First-principles data

antiperovskite Lu3AlC (Pm-3m) by DFT-PBEsol => volume 20.5 Å³ per atom
NbTiC (Pmmn) by SCAN+rVV10 => density of states within about 0.2 eV of the Fermi level 0.576 states/eV per atom
ScBiS2 (C2/c), -2.4% uniaxial strain along [010], other dimensions held by DFT-HSE06 => density of states within about 0.2 eV of the Fermi level 0.122 states/eV per atom, energy relative to the unstrained cell 4.733 meV/atom, uniaxial stress, positive in tension -2.566 GPa
NaGdSe2 (R-3m) by PET-OMat-S (machine-learned potential) => volume 26.6 Å³ per atom